transition-state theory on r²SCAN+rVV10 gives the reaction Hf(OtBu)4 → C16H35HfO4* + H* (by C-H scission; Hf(OtBu)4 = tetrakis(tert-butoxo)hafnium) at a full inhibitor layer of butylphosphonic acid (bound by BuPO3H2 → PC4H10O3* + ½ H2; 5.4 per nm²), less one molecule per cell, on clean (110) surface of tungsten (1.48 nm² cell, gas at 10 Pa) (remark: not checked against measurements; from a constrained structure, not a true saddle; the final products' energy is unknown; the reference layer relaxed to a lower form; with estimated vibrations) a log10 of the site-normalized net reaction rate in s⁻¹ at 150 °C, with competing channels neglected of -50.0, a log10 of the site-normalized net reaction rate in s⁻¹ at 250 °C, with competing channels neglected of -41.9 and a log10 of the site-normalized net reaction rate in s⁻¹ at 350 °C, with competing channels neglected of -36.3.
transition-state theory on rev-vdW-DF2//r²SCAN+rVV10 gives the reaction RuCp2 → C10H9Ru* + H* (by C-H scission; RuCp2 = bis(cyclopentadienyl)ruthenium) at a full inhibitor layer of aniline (bound by aniline → C6H6N* + ½ H2; 1.9 per nm²), less one molecule per cell, on bare Ru(0001) (1.57 nm² cell, gas at 10 Pa) (remark: not checked against measurements; assumes that the H is carried off; with estimated vibrations) a log10 of the site-normalized net reaction rate in s⁻¹ at 150 °C, with competing channels neglected of 3.6, a log10 of the site-normalized net reaction rate in s⁻¹ at 250 °C, with competing channels neglected of 4.2 and a log10 of the site-normalized net reaction rate in s⁻¹ at 350 °C, with competing channels neglected of 4.1.
transition-state theory on optB88-vdW//r²SCAN+rVV10 predicts that the reaction O-H* + Hf(OtBu)4 → O-Hf(OtBu)3* + tBuOH (Hf(OtBu)4 = tetrakis(tert-butoxo)hafnium) at a full inhibitor layer of (dimethylamino)trimethylsilane (bound by SiMe3(NMe2) + H* → SiC3H9* + C2H7N; 2.8 per nm²), less one molecule per cell, on amorphous SiO2 with 4.1 OH per nm² (1.45 nm² cell, gas at 10 Pa) (remark: not checked against measurements; one patch of a glass that a learned potential made; the slab has a lower form; with estimated vibrations) has a log10 of the site-normalized net reaction rate in s⁻¹ at 150 °C, with competing channels neglected of 2.1, a log10 of the site-normalized net reaction rate in s⁻¹ at 250 °C, with competing channels neglected of 0.5 and a log10 of the site-normalized net reaction rate in s⁻¹ at 350 °C, with competing channels neglected of -0.6.
transition-state theory on rev-vdW-DF2//r²SCAN+rVV10 predicts that the reaction Ge2H6 → GeH3* + GeH3* on adsorbate-free Ge(100) with p(2×2) dimer buckling (1.28 nm² cell, gas at 10 Pa) (remark: this method missed its lab check on sticking probabilities; a lower path may exist; other bonds change too; the product can fall back, so it assumes a further step that takes 1 s; with estimated vibrations) has a log10 of the site-normalized net reaction rate in s⁻¹ at 150 °C, with competing channels neglected of -7.4, a log10 of the site-normalized net reaction rate in s⁻¹ at 250 °C, with competing channels neglected of -8.1, a log10 of the site-normalized net reaction rate in s⁻¹ at 350 °C, with competing channels neglected of -8.6 and a log10 of the site-normalized net reaction rate in s⁻¹ at 450 °C, with competing channels neglected of -8.9.